cesium silver aluminum fluoride Cs2AgAlF6 in Fm-3m, No. 225 / PBEsol (remark: without LO-TO splitting) / highest optical phonon frequency at Γ 524 1/cm
Ga3PAs2 in Imm2, No. 44, -2.25% uniaxial strain along [001] / r2SCAN (remark: without LO-TO splitting) / highest optical phonon frequency at Γ 364 1/cm
potassium copper niobium nitride KCuNbN2 in P-4m2, No. 115, +1.6% biaxial strain in the (100) plane / PBE / volume per atom 17.9 Å³/atom
magnesium cadmium oxide MgCdO2 in P4/mmm, No. 123 / PBE / volume per atom 12.0 Å³/atom